According to r2SCAN+D3(BJ)-ATM, Ag<sub>3</sub>Au<sub>2</sub>La<sub>4</sub>Zn<sub>3</sub> in Fmm2, No. 42 has a volume per atom of 23.4 Å3/atom. At the DFT-r2SCAN level, TeZr<sub>3</sub> in Pm-3n, No. 223 shows a ρ<sub>calc</sub> of 7.569 g/cc, an average nearest-neighbour interatomic distance of 2.885 Å, a unit cell dimension a of 5.605 Å and an average distance from the Zr site to its 14 nearest neighbors of 3.257 Å. According to SG4, Cu2GeSe3 in Imm2 (on the lattice of Cu2GeS3) has a DOS within ~0.2 eV of E<sub>F</sub> of 0.091 states/eV per atom. According to DFT-PBEsol, Ca<sub>2</sub>SSe<sub>2</sub>Sn in Imm2, No. 44 (+2.25% biaxial strain in the (001) plane) (remark: without LO-TO splitting) has a highest Γ-point phonon frequency of 210 cm^-1. According to DFT-PBEsol, O<sub>5</sub>SbTa in P4/n, No. 85 has a calculated E<sub>g</sub>^dir of 2.464 eV. According to DFT-r2SCAN, Mn<sub>2</sub>O<sub>6</sub>Y in P-31m, No. 162 has a volume per atom of 11.2 Å3/atom. At the DFT-r2SCAN level, Br<sub>4</sub>Cl<sub>2</sub>PbRbSb in C2, No. 5 shows a conduction-band effective mass of 0.72 mₑ. According to HISS, B<sub>2</sub>O<sub>6</sub>SnTi in R-3, No. 148 (-0.8% biaxial strain in the (11-20) plane) has a calculated band-gap energy of 3.56 eV.